Calculations on Na_Mg–Ga_Mg in B1 magnesia (charge-state-specific ground-state geometry) with DD-r2SCAN (remark: the pair may not be bound; not checked against measurements) yield a relaxation volume for q = -2, E_F at the VBM of 21.2 Å³, an Ω_rel for q = -2 with E_F at the conduction-band minimum of 0.5 Å³, a formation energy shift per percent of tensile biaxial (001) strain, q = -2, at E_F = E_V of -335 meV/%, a strain sensitivity of the defect formation energy under [110] uniaxial tensile stress, signed minimum over orientations (q = -2, Fermi level at VBM) of -176 meV/% and a formation energy change per unit tensile strain under [110] uniaxial stress, highest value over orientations, q = -2, E_F at the valence band maximum of -137 meV/%.

With DD-r2SCAN, we obtain for Oᵢ–Au_Si in diamond cubic silicon (space group #227) (charge-state-specific ground-state geometry) a relaxation volume for q = +1, E_F at the VBM of 13.3 Å³, an Ω_rel for q = +1 with E_F at the conduction-band minimum of 10.6 Å³, a lowest (most negative or least positive) strain derivative of the formation energy among defect orientations, (001) biaxial tension, charge state +1, Fermi level at the valence band maximum of -184 meV/%, a maximum dE_f/dε over defect orientations for biaxial tensile strain in the (001) plane, q = +1, E_F at the VBM of 55 meV/%, a strain sensitivity of the defect formation energy under [110] uniaxial tensile stress, signed minimum over orientations (q = +1, Fermi level at VBM) of -151 meV/% and a formation energy change per unit tensile strain under [110] uniaxial stress, highest value over orientations, q = +1, E_F at the valence band maximum of 72 meV/%.

Calculations on Zr_Sc–Al_Sc in bixbyite scandia (charge-state-specific ground-state geometry) with DD-r2SCAN (remark: not checked against measurements) yield a relaxation volume for q = +1, E_F at the VBM of -6.8 Å³, an Ω_rel for q = +1 with E_F at the conduction-band minimum of -5.5 Å³, a lowest (most negative or least positive) strain derivative of the formation energy among defect orientations, (001) biaxial tension, charge state +1, Fermi level at the valence band maximum of 89 meV/%, a maximum dE_f/dε over defect orientations for biaxial tensile strain in the (001) plane, q = +1, E_F at the VBM of 92 meV/%, a strain sensitivity of the defect formation energy under [110] uniaxial tensile stress, signed minimum over orientations (q = +1, Fermi level at VBM) of 26 meV/% and a formation energy change per unit tensile strain under [110] uniaxial stress, highest value over orientations, q = +1, E_F at the valence band maximum of 42 meV/%.

Calculations on Cᵢ–Cᵢ in 4H-silicon carbide (charge-state-specific ground-state geometry) with DD-r2SCAN (remark: not checked against measurements) yield a relaxation volume for q = +1, E_F at the VBM of 20.2 Å³, an Ω_rel for q = +1 with E_F at the conduction-band minimum of 20.7 Å³, a formation energy shift per percent of tensile biaxial (001) strain, q = +1, at E_F = E_V of -791 meV/%, a strain sensitivity of the defect formation energy under [100] uniaxial tensile stress, signed minimum over orientations (q = +1, Fermi level at VBM) of -441 meV/% and a formation energy change per unit tensile strain under [100] uniaxial stress, highest value over orientations, q = +1, E_F at the valence band maximum of -63 meV/%.

With DD-r2SCAN, we obtain for Sr_La–Mg_Al in rhombohedral LAO (charge-state-specific ground-state geometry) (remark: rough, as the host's stress is far from linear; not checked against measurements) a defect relaxation volume for q = 0 of 11.7 Å³, a slope of the defect formation energy versus biaxial strain in the (001) plane (tensile positive) for charge state 0 of -295 meV/%, a strain sensitivity of the defect formation energy under [100] uniaxial tensile stress, signed minimum over orientations (q = 0) of -99 meV/% and a highest slope of formation energy vs. tensile strain among defect orientations, uniaxial stress along [100], charge 0 of -37 meV/%.

With DD-r2SCAN, we obtain for Sb_Ga in CuAu-type In₀.₅Ga₀.₅As (chemically ordered alloy, most stable configuration at every charge state) (remark: not checked against measurements) a relaxation volume for q = +2, E_F at the VBM of 18.6 Å³, an Ω_rel for q = +2 with E_F at the conduction-band minimum of 50.5 Å³, a formation energy shift per percent of tensile biaxial (001) strain, q = +2, at E_F = E_V of -146 meV/% and a slope of defect formation energy vs. tensile strain, uniaxial stress loading along tetragonal [100], charge +2, Fermi level at VBM of -72 meV/%.

With r²SCAN, we obtain for S hopping between interstitial positions in Ru₂Al₃ (space group #139) (at the highest saddle for in-plane diffusion in (001), S coordinated by 3 Al and 2 Ru, host Al displaced off lattice sites) (remark: rough, from a coarse k-mesh) a relaxation volume of 22.4 Å³.

Calculations on Nb_Zr–Ge_Zr in baddeleyite (zirconium dioxide) (charge-state-specific ground-state geometry) with r²SCAN (remark: not checked against measurements) yield a relaxation volume for q = -2, E_F at the VBM of 9.4 Å³ and an Ω_rel for q = -2 with E_F at the conduction-band minimum of 9.2 Å³.

Calculations on Hf on Y's site next to interstitial O in cubic Y2O3 (space group Ia-3) (in its lowest form at each charge) with r²SCAN (remark: not checked against measurements) yield a relaxation volume for q = +1, E_F at the VBM of -0.3 Å³, an Ω_rel for q = +1 with E_F at the conduction-band minimum of 4.0 Å³, a lowest (most negative or least positive) strain derivative of the formation energy among defect orientations, (001) biaxial tension, charge state +1, Fermi level at the valence band maximum of -41 meV/%, a maximum dE_f/dε over defect orientations for biaxial tensile strain in the (001) plane, q = +1, E_F at the VBM of 40 meV/%, a strain sensitivity of the defect formation energy under [110] uniaxial tensile stress, signed minimum over orientations (q = +1, Fermi level at VBM) of -62 meV/% and a formation energy change per unit tensile strain under [110] uniaxial stress, highest value over orientations, q = +1, E_F at the valence band maximum of 46 meV/%.

Calculations on B at a vacancy trap on the Al sublattice of V₂AlC (vanadium aluminum carbide) (space group #194) (boron with 6 V and 6 Al in its coordination shell) with r²SCAN (remark: rough, from a coarse k-mesh) yield a relaxation volume of -7.2 Å³.

Calculations on Pᵢ in Ni₂Si (dinickel silicide) (space group #62) (most stable site, P takes a site of Si and pushes that atom out, P next to 9 Ni, host Ni/Si displaced off the lattice sites) with r²SCAN (remark: rough, from a coarse k-mesh) yield a relaxation volume of 16.6 Å³.

With DD-r2SCAN, we obtain for Va_Ga–Te_As in zinc blende gallium(III) arsenide (charge-state-specific ground-state geometry) a relaxation volume for q = -1, E_F at the VBM of -3.1 Å³, an Ω_rel for q = -1 with E_F at the conduction-band minimum of -21.3 Å³, a lowest (most negative or least positive) strain derivative of the formation energy among defect orientations, (001) biaxial tension, charge state -1, Fermi level at the valence band maximum of 7 meV/%, a maximum dE_f/dε over defect orientations for biaxial tensile strain in the (001) plane, q = -1, E_F at the VBM of 21 meV/%, a strain sensitivity of the defect formation energy under [110] uniaxial tensile stress, signed minimum over orientations (q = -1, Fermi level at VBM) of -18 meV/% and a formation energy change per unit tensile strain under [110] uniaxial stress, highest value over orientations, q = -1, E_F at the valence band maximum of 26 meV/%.

Calculations on Zn_Ga–Ge_Ga in beta-gallium(III) oxide (space group #12) (charge-state-specific ground-state geometry) with r²SCAN (remark: not checked against measurements) yield a relaxation volume for q = +1, E_F at the VBM of 2.1 Å³ and an Ω_rel for q = +1 with E_F at the conduction-band minimum of 9.3 Å³.

Calculations on Ti_B in BN (boron nitride) (space group #216) (charge-state-specific ground-state geometry) with HSE (remark: not checked against measurements) yield a defect relaxation volume for q = 0 of 12.1 Å³, a slope of the defect formation energy versus biaxial strain in the (001) plane (tensile positive) for charge state 0 of -475 meV/% and a ∂E_form/∂ε for [110] uniaxial loading with free lateral relaxation, tensile strain positive, charge 0 of -240 meV/%.

Calculations on Ti_Si–Mg_Si in β-silicon nitride (charge-state-specific ground-state geometry) with HSE (remark: not checked against measurements) yield a relaxation volume for q = -2, E_F at the VBM of 16.9 Å³, an Ω_rel for q = -2 with E_F at the conduction-band minimum of 12.4 Å³, a formation energy shift per percent of tensile biaxial (001) strain, q = -2, at E_F = E_V of -311 meV/%, a strain sensitivity of the defect formation energy under [100] uniaxial tensile stress, signed minimum over orientations (q = -2, Fermi level at VBM) of -111 meV/% and a formation energy change per unit tensile strain under [100] uniaxial stress, highest value over orientations, q = -2, E_F at the valence band maximum of -62 meV/%.

Calculations on B_Si–Al_Si in alpha-quartz silicon dioxide (charge-state-specific ground-state geometry) with HSE (remark: the pair may not be bound; energies and stresses disagree on it; not checked against measurements) yield a relaxation volume for q = -2, E_F at the VBM of -5.0 Å³ and an Ω_rel for q = -2 with E_F at the conduction-band minimum of -38.7 Å³.

Calculations on an additional atom of aluminum in PtAl (space group #198) (kick-out configuration on an Pt site) with r²SCAN (remark: a host atom left its site as it relaxed) yield a relaxation volume V_rel calculated with a supercell of 216 lattice sites of 26.3 Å³ and a distance from the point-defect atom to the closest platinum atom of 2.31 angstrom.

Calculations on Sr_Hf–N_O in polar orthorhombic hafnia (space group #29) (charge-state-specific ground-state geometry) with DD-r2SCAN (remark: not checked against measurements) yield a relaxation volume for q = -1, E_F at the VBM of 13.6 Å³, an Ω_rel for q = -1 with E_F at the conduction-band minimum of 11.8 Å³, a formation energy shift per percent of tensile biaxial (001) strain, q = -1, at E_F = E_V of -213 meV/% and a strain derivative of the defect formation energy under uniaxial tension along [100], charge state -1, Fermi level at the VBM of -81 meV/%.

With r²SCAN, we obtain for Y_Co in CaF2-type cobalt disilicide (remark: not checked against measurements) a relaxation volume of 22.7 Å³, a min. slope of formation energy vs. (001) in-plane biaxial tensile strain across orientational variants of the defect of -257 meV/%, a max. slope of formation energy vs. (001) in-plane biaxial tensile strain across orientational variants of the defect of -156 meV/%, a strain sensitivity of the defect formation energy under [100] uniaxial tensile stress, signed minimum over orientations of -112 meV/% and a highest slope of formation energy vs. tensile strain among defect orientations, uniaxial stress along [100] of -49 meV/%.

Calculations on S at a vacancy trap on the W sublattice of WN (tungsten mononitride) (space group #221) (S surrounded by 3 W and 3 N, with matrix N pushed off the regular sites) with r²SCAN (remark: rough, from a coarse k-mesh) yield a relaxation volume of 7.0 Å³.

With r²SCAN, we obtain for F at a vacancy trap on the V sublattice of V₂N (divanadium nitride) (space group #162) (fluorine with 3 V and 1 N in its coordination shell) (remark: rough, from a coarse k-mesh) a relaxation volume of 1.2 Å³.

With HSE, we obtain for Va_P–Cd_Ga in 3C-gallium(III) phosphide (charge-state-specific ground-state geometry) (remark: not checked against measurements) a relaxation volume for q = -1, E_F at the VBM of -12.1 Å³, an Ω_rel for q = -1 with E_F at the conduction-band minimum of -8.8 Å³, a lowest (most negative or least positive) strain derivative of the formation energy among defect orientations, (001) biaxial tension, charge state -1, Fermi level at the valence band maximum of 51 meV/%, a maximum dE_f/dε over defect orientations for biaxial tensile strain in the (001) plane, q = -1, E_F at the VBM of 123 meV/%, a strain sensitivity of the defect formation energy under [110] uniaxial tensile stress, signed minimum over orientations (q = -1, Fermi level at VBM) of -16 meV/% and a formation energy change per unit tensile strain under [110] uniaxial stress, highest value over orientations, q = -1, E_F at the valence band maximum of 66 meV/%.

Calculations on C at a vacancy trap on the V sublattice of VSi₂ (vanadium disilicide) (space group #180) (carbon with 4 Si and 1 V in its coordination shell) with r²SCAN (remark: rough, from a coarse k-mesh) yield a relaxation volume of 3.3 Å³.

Calculations on S trapped at a vacancy of Mo in MoN (space group Pnma) (S next to 5 Mo and 4 N, host N displaced off the lattice sites) with r²SCAN (remark: rough, from a coarse k-mesh) yield a relaxation volume of 12.2 Å³.